Compound	Symmetry	System	Method	Remark	Result
Cu4CdHgBr8	Amm2	-	HSE	-	computed energy band gap 1.89 eV
chalcopyrite-type CuPN$_{2}$	-	(001) biaxial strain, ε = +1.2%	r²SCAN	-	median optical transition energy 8.389 eV; E$_{strained}$ − E$_{unstrained}$ 2.142 meV atom⁻¹; average in-plane stress (tensile positive) 3.273 GPa
tetragonal Rb$_{2}$TeCl$_{4}$I$_{2}$	I4/m, tetragonal	-	sX-LDA	-	computed smallest direct gap 2.510 eV
tetragonal CdPb$_{4}$S$_{5}$	I4/mmm, tetragonal	-	mBJ	-	harmonic mean of the directional hole effective masses 0.310 m₀
hexagonal Cu$_{2}$NI	P-6m2, hexagonal	-	SevenNet-0 (machine-learned potential)	-	ΔE$_{f}$ 0.79 eV/atom
rhombohedral Ag$_{3}$VS$_{3}$Te	R3m, rhombohedral	-	GGA-PBEsol	-	bulk modulus B$_{0}$ 28 GPa
Cr4BC	I422	-	DFT-LDA	doubtful: it includes the strain energy of another functional's geometry	ΔE$_{f}$ -0.22 eV/atom
tetragonal Ru$_{4}$NiPt$_{3}$Al$_{8}$	I4/mmm, tetragonal	-	WC	-	computed energy band gap 0.00 eV
Y4HfZr3O14	R-3m	-	GGA-PBEsol	-	volume 12.9 A^3/atom
Rb2CdGeO4	I-4	-	DFT-LDA	doubtful	harmonic mean of the directional hole effective masses 3.772 m₀
monoclinic Co$_{3}$Rh$_{2}$PtNi$_{2}$	Cm, monoclinic	-	GGA-PBEsol	-	magnetic moment per atom 0.99 μB per atom
cubic Cs$_{2}$PdF$_{6}$	Fm-3m, cubic	-	r²SCAN	-	ΔE$_{f}$ -2.37 eV/atom
cubic Cl	I-43m, cubic	-	rVV10	-	computed energy band gap 1.94 eV
rhombohedral CdGeCl$_{6}$	R-3, rhombohedral	using the CdSnCl$_{6}$ cell parameters	GGA-PBEsol	-	single-crystal elastic constant C33 47.94 GPa; single-crystal elastic constant C44 13.75 GPa; Poisson's ratio (Voigt–Reuss–Hill average) 0.208; aggregate compressional wave velocity V$_{P}$ 3.143 km/s; speed of sound (shear waves, polycrystal) 1.908 km/s; elastic-constant Debye temperature T$_{D}$ 216.7 K
rhombohedral Pd$_{2}$CuSn$_{4}$	R-3m, rhombohedral	(11-20)-plane biaxial strain: +3%, cell clamped out of plane	PET-MAD-S 1.6 (machine-learned potential)	-	E$_{strained}$ − E$_{unstrained}$ 20.34 meV atom⁻¹; average in-plane stress (tensile positive) 4.890 GPa
Cu2CdSiSe4	I-42m	-	PBE0	-	threshold energy for strong absorption (10 per micrometer) 3.214 eV; reflectance at 589 nm 23.50 %; index of refraction at 589 nm 2.881; extinction coefficient k at 589 nm 0.026; index of refraction at 193 nm 2.456; extinction coefficient k at 193 nm 1.436
tetragonal Au$_{5}$Zn$_{4}$Si	P4/mmm, tetragonal	-	PET-OMat-S (machine-learned potential)	-	volume 16.4 A^3/atom
monoclinic CoAgRu$_{6}$	P2/m, monoclinic	-	SevenNet-l3i5 (machine-learned potential)	-	volume 14.1 A^3/atom
trigonal Ga$_{2}$Al$_{2}$PAs$_{3}$	P3m1, trigonal	+2% uniaxial deformation along [0001]	GGA-PBEsol	-	computed energy band gap 0.96 eV
tetragonal Rb$_{2}$LiAuH$_{6}$	I4/mmm, tetragonal	-	DFT-LDA	-	electron effective mass 0.64 m₀
trigonal Li$_{2}$TiBr$_{6}$	P-31m, trigonal	using the Li$_{2}$HfBr$_{6}$ cell parameters	TASK	doubtful	electron effective mass 2.95 m₀
monoclinic In$_{2}$Ga$_{4}$TeS$_{3}$Se$_{2}$	Cm, monoclinic	-	r2SCAN+D3(BJ)	-	computed smallest direct gap 1.474 eV
orthorhombic Y$_{5}$ScFe$_{2}$O$_{2}$	Amm2, orthorhombic	-	r²SCAN	-	D(E) averaged from about 0.2 eV below to about 0.2 eV above E$_{F}$ 0.638 states/eV per atom; spin polarisation of the electronic states near the Fermi level -6.02 %; maximum spin magnetic moment on a single atom 2.072 Bohr magnetons
monoclinic La$_{6}$PAs$_{5}$	C2/m, monoclinic	shear strain of +3% between the [001] and [010] directions	PET-MAD-S 1.6 (machine-learned potential)	-	E$_{strained}$ − E$_{unstrained}$ 3.779 meV atom⁻¹; τ$_{shear}$ 1.375 GPa